{"compound": "InGaZnO4 (amorphous, low density, 5.53 g/cm³)", "system": "O atom (bonded to 2 In and 1 Zn; 3.91 Å from the defect) at interstitial H (charge +1; as a hydroxyl; nearest metals In at 2.5 Å, In at 2.6 Å, Ga at 2.9 Å, In at 3.2 Å and In at 3.5 Å)", "method": "r²SCAN", "remark": "not checked against measurements; a learned potential made the glass; without the cell's charged background, about 0.2 eV higher per unit of positive charge; with the core hole its sign may differ", "initial-state O 1s binding-energy shift (relative to its element's mean in the defect-free film) [eV]": -0.11, "initial-state O 1s binding-energy shift (relative to the same atom without the defect) [eV]": 0.20}
{"compound": "a-InGaZnO (In:Ga:Zn = 2:1:3)", "system": "O atom (bonded to 2 In and 2 Zn; 3.59 Å from the defect) at an O vacancy (charge 0; the missing O was bonded to 3 In and 1 Zn; nearest metals In at 2.2 Å, In at 2.3 Å, Zn at 2.4 Å, Zn at 3.2 Å and Zn at 3.2 Å)", "method": "r²SCAN", "remark": "not checked against measurements; a learned potential made the glass; it may ionize in a larger cell; includes a lasting rearrangement of the glass; with the core hole its sign may differ", "initial-state O 1s binding-energy shift (relative to its element's mean in the defect-free film) [eV]": 0.31, "initial-state O 1s binding-energy shift (relative to the same atom without the defect) [eV]": 0.32}
{"compound": "amorphous In-Ga-Zn oxide (In:Ga:Zn = 5:1:6)", "system": "O atom (bonded to 1 In and 3 Zn; 3.92 Å from the defect) at interstitial H (charge +1; as a hydroxyl; nearest metals Zn at 2.5 Å, Zn at 2.5 Å, Zn at 2.5 Å, Zn at 2.6 Å and Zn at 2.8 Å)", "method": "r²SCAN", "remark": "not checked against measurements; a learned potential made the glass; includes a lasting rearrangement of the glass; without the cell's charged background, about 0.2 eV higher per unit of positive charge; with the core hole its sign may differ", "initial-state O 1s binding-energy shift (relative to its element's mean in the defect-free film) [eV]": 0.20, "initial-state O 1s binding-energy shift (relative to the same atom without the defect) [eV]": 0.08}
{"compound": "amorphous ternary oxide containing gallium and zinc in a mole ratio of 5 to 1", "system": "O atom (bonded to 2 Ga and 1 Zn; 2.30 Å from the defect) at an O vacancy with one H 4.0 Å away (charge +1; as H on metal; the missing O was bonded to 3 Ga; the metals nearest to the vacant site are Ga at 1.7 Å, Ga at 2.1 Å, Ga at 2.4 Å, Ga at 3.0 Å and Ga at 3.4 Å)", "method": "r²SCAN", "remark": "not checked against measurements; a learned potential made the glass; includes a lasting rearrangement of the glass; without the cell's charged background, about 0.2 eV higher per unit of positive charge; with the core hole its sign may differ", "initial-state O 1s binding-energy shift (relative to its element's mean in the defect-free film) [eV]": 0.21, "initial-state O 1s binding-energy shift (relative to the same atom without the defect) [eV]": -0.23}
{"compound": "a-InGaZnO (In:Ga:Zn = 1:1:2)", "system": "O atom (bonded to 2 In and 2 Zn; to 2 In and 1 Zn without the defect; 2.41 Å from the defect) at interstitial H (charge -1; as H on metal; nearest metals Ga at 1.7 Å, Zn at 2.2 Å, In at 2.2 Å, Zn at 2.8 Å and In at 3.1 Å)", "method": "r²SCAN", "remark": "not checked against measurements; a learned potential made the glass; usually not the lowest form at this charge; without the cell's charged background, about 0.2 eV higher per unit of positive charge; with the core hole its sign may differ", "initial-state O 1s binding-energy shift (relative to its element's mean in the defect-free film) [eV]": 0.09, "initial-state O 1s binding-energy shift (relative to the same atom without the defect) [eV]": 0.22}
{"compound": "amorphous ternary oxide containing indium and zinc in a mole ratio of 1 to 2", "system": "O atom (bonded to 3 In; 2.98 Å from the defect) at an O vacancy holding one H (charge +1; as H on metal; the missing O was bonded to 2 In and 2 Zn; nearest metals Zn at 1.9 Å, In at 2.3 Å, Zn at 2.6 Å, In at 2.7 Å and Zn at 3.1 Å)", "method": "r²SCAN", "remark": "not checked against measurements; a learned potential made the glass; without the cell's charged background, about 0.2 eV higher per unit of positive charge; with the core hole its sign may differ", "initial-state O 1s binding-energy shift (relative to its element's mean in the defect-free film) [eV]": -0.39, "initial-state O 1s binding-energy shift (relative to the same atom without the defect) [eV]": 0.09}
{"compound": "amorphous ternary oxide containing indium and gallium in a mole ratio of 1 to 5", "system": "O atom (bonded to 1 In and 2 Ga; 3.54 Å from the defect) at interstitial H (charge -1; as a hydroxyl; nearest metals Ga at 2.5 Å, In at 2.7 Å, Ga at 2.7 Å, Ga at 2.9 Å and Ga at 2.9 Å)", "method": "r²SCAN", "remark": "not checked against measurements; a learned potential made the glass; metals trap two of the electrons, and in HSE06 such forms are almost never as stable as charge +1; without the cell's charged background, about 0.2 eV higher per unit of positive charge; with the core hole its sign may differ", "initial-state O 1s binding-energy shift (relative to its element's mean in the defect-free film) [eV]": -0.10, "initial-state O 1s binding-energy shift (relative to the same atom without the defect) [eV]": 0.06}
{"compound": "amorphous ternary oxide containing indium and gallium in a mole ratio of 1 to 2", "system": "O atom (bonded to 3 In and 1 Ga; 3.18 Å from the defect) at an O vacancy (charge 0; the missing O was bonded to 2 Ga; nearest metals Ga at 1.6 Å, Ga at 1.7 Å, Ga at 2.6 Å, In at 3.3 Å and In at 3.5 Å)", "method": "r²SCAN", "remark": "not checked against measurements; a learned potential made the glass; with the core hole its sign may differ", "initial-state O 1s binding-energy shift (relative to its element's mean in the defect-free film) [eV]": -0.24, "initial-state O 1s binding-energy shift (relative to the same atom without the defect) [eV]": -0.10}
{"compound": "amorphous ternary oxide containing indium and gallium in a mole ratio of 2 to 1", "system": "O atom (bonded to 2 In and 1 Ga; 3.02 Å from the defect) at interstitial H (charge +1; as a hydroxyl; nearest metals Ga at 2.6 Å, In at 2.7 Å, In at 2.8 Å, In at 2.8 Å and Ga at 3.1 Å)", "method": "r²SCAN", "remark": "not checked against measurements; a learned potential made the glass; without the cell's charged background, about 0.2 eV higher per unit of positive charge; with the core hole its sign may differ", "initial-state O 1s binding-energy shift (relative to its element's mean in the defect-free film) [eV]": -0.01, "initial-state O 1s binding-energy shift (relative to the same atom without the defect) [eV]": 0.04}
{"compound": "amorphous Ga2O3", "system": "O atom (bonded to 3 Ga; 2.96 Å from the defect) at an O vacancy (charge 0; the missing O was bonded to 3 Ga; nearest metals Ga at 1.4 Å, Ga at 1.8 Å, Ga at 2.2 Å, Ga at 2.8 Å and Ga at 3.0 Å)", "method": "r²SCAN", "remark": "not checked against measurements; a learned potential made the glass; with the core hole its sign may differ", "initial-state O 1s binding-energy shift (relative to its element's mean in the defect-free film) [eV]": 0.07, "initial-state O 1s binding-energy shift (relative to the same atom without the defect) [eV]": -0.37}
{"compound": "amorphous In-Ga-Zn oxide (In:Ga:Zn = 2:1:2)", "system": "O atom (bonded to 1 Ga and 3 Zn; 2.88 Å from the defect) at an O vacancy with one H 3.2 Å away (charge -1; as H on metal; the missing O was bonded to 1 In, 1 Ga and 2 Zn; the metals nearest to the vacant site are Ga at 1.5 Å, In at 1.9 Å, Zn at 2.2 Å, In at 3.0 Å and In at 3.6 Å)", "method": "r²SCAN", "remark": "not checked against measurements; a learned potential made the glass; metals trap two of the electrons, and in HSE06 such forms are almost never as stable as charge +1; without the cell's charged background, about 0.2 eV higher per unit of positive charge; with the core hole its sign may differ", "initial-state O 1s binding-energy shift (relative to its element's mean in the defect-free film) [eV]": 0.34, "initial-state O 1s binding-energy shift (relative to the same atom without the defect) [eV]": 0.11}
{"compound": "amorphous ternary oxide containing indium and gallium in a mole ratio of 1 to 1", "system": "O atom (bonded to 3 In; 3.07 Å from the defect) at an O vacancy with one H 3.3 Å away (charge -1; as H on metal; the missing O was bonded to 1 In and 2 Ga; the metals nearest to the vacant site are In at 1.5 Å, Ga at 1.7 Å, Ga at 2.7 Å, Ga at 3.5 Å and In at 3.7 Å)", "method": "r²SCAN", "remark": "not checked against measurements; a learned potential made the glass; metals trap two of the electrons, and in HSE06 such forms are almost never as stable as charge +1; without the cell's charged background, about 0.2 eV higher per unit of positive charge; with the core hole its sign may differ", "initial-state O 1s binding-energy shift (relative to its element's mean in the defect-free film) [eV]": -0.59, "initial-state O 1s binding-energy shift (relative to the same atom without the defect) [eV]": 0.03}
{"compound": "amorphous In-Ga-Zn oxide (In:Ga:Zn = 10:1:1)", "system": "O atom (bonded to 1 In and 2 Ga; 3.01 Å from the defect) at an O vacancy (charge 0; the missing O was bonded to 2 Ga and 1 Zn; nearest metals Ga at 1.5 Å, Ga at 1.7 Å, Zn at 2.1 Å, Ga at 3.2 Å and In at 3.5 Å)", "method": "r²SCAN", "remark": "not checked against measurements; a learned potential made the glass; it may ionize in a larger cell; with the core hole its sign may differ", "initial-state O 1s binding-energy shift (relative to its element's mean in the defect-free film) [eV]": -0.15, "initial-state O 1s binding-energy shift (relative to the same atom without the defect) [eV]": -0.11}
{"compound": "a-InGaZnO (In:Ga:Zn = 1:2:1)", "system": "O atom (bonded to 1 In and 2 Ga; 2.64 Å from the defect) at an O vacancy holding two H (charge 0; as two H on metals; the missing O was bonded to 2 In, 1 Ga and 1 Zn; nearest metals Zn at 2.1 Å, In at 2.2 Å, Ga at 2.3 Å, In at 2.4 Å and In at 3.3 Å)", "method": "r²SCAN", "remark": "not checked against measurements; a learned potential made the glass; with the core hole its sign may differ", "initial-state O 1s binding-energy shift (relative to its element's mean in the defect-free film) [eV]": 0.27, "initial-state O 1s binding-energy shift (relative to the same atom without the defect) [eV]": 0.19}
{"compound": "amorphous ternary oxide containing gallium and zinc in a mole ratio of 1 to 1", "system": "O atom (bonded to 1 Ga and 3 Zn; 3.18 Å from the defect) at an O vacancy holding one H (charge +1; as H on metal; the missing O was bonded to 3 Ga; nearest metals Ga at 1.9 Å, Ga at 2.4 Å, Ga at 2.8 Å, Zn at 2.9 Å and Zn at 3.4 Å)", "method": "r²SCAN", "remark": "not checked against measurements; a learned potential made the glass; without the cell's charged background, about 0.2 eV higher per unit of positive charge; with the core hole its sign may differ", "initial-state O 1s binding-energy shift (relative to its element's mean in the defect-free film) [eV]": 0.16, "initial-state O 1s binding-energy shift (relative to the same atom without the defect) [eV]": -0.30}
{"compound": "amorphous In2O3", "system": "O atom (bonded to 3 In; 3.29 Å from the defect) at interstitial H (charge -1; as H on metal; nearest metals In at 1.9 Å, In at 2.0 Å, In at 2.8 Å, In at 3.3 Å and In at 3.6 Å)", "method": "r²SCAN", "remark": "not checked against measurements; a learned potential made the glass; usually not the lowest form at this charge; without the cell's charged background, about 0.2 eV higher per unit of positive charge; with the core hole its sign may differ", "initial-state O 1s binding-energy shift (relative to its element's mean in the defect-free film) [eV]": -0.15, "initial-state O 1s binding-energy shift (relative to the same atom without the defect) [eV]": -0.14}